Computed values

According to r²SCAN ΔSCF on r²SCAN+rVV10 geometries, a Cl atom (in Cl4Ta; bonded to Ta; one of 3 alike) of reacted TaCl5 (split into Cl4Ta (on Si) and Cl (on Si)) on bare Si(100), with buckled dimers (p(2×2)) (coverage 0.85 per nm²) (remark: not checked against measurements; other products may be lower) has an initial-state effect on the chlorine 2p3/2 binding-energy shift with respect to Cl bound to Ta in gas-phase TaCl5, an average over 5 such atoms of 0.14 eV.
According to r²SCAN ΔSCF on r²SCAN+rVV10 geometries, a Cl atom (bonded to W; Cl-W 2.27 Å; one of 2 alike) of intact adsorbed WCl5 on Mo(110)-(2×1) with 0.5 ML of O in threefold hollow sites (surface concentration Γ = 0.89 nm⁻²) (remark: not checked against measurements; partly dissociated, with a bond stretched by over 18%; at best metastable, as a reacted form is lower) has a Cl 2p3/2 BE shift, initial-state part (adsorbate-free surface WF added, reference: Cl bonded to H in gas-phase HCl) of -0.28 eV.
According to r²SCAN ΔSCF on r²SCAN+rVV10 geometries, a Cl atom (bonded to Al; Cl-Al 2.08 Å) of intact adsorbed Al2Cl6 on bare Cu(111) surface (surface concentration Γ = 1.14 nm⁻²) (remark: not checked against measurements; partly dissociated, with a bond stretched by over 18%; at best metastable, as a reacted form is lower) has a Cl 2p3/2 BE shift, initial-state part (adsorbate-free surface WF added, reference: Cl bonded to Al in gas-phase Al2Cl6) of -0.62 eV.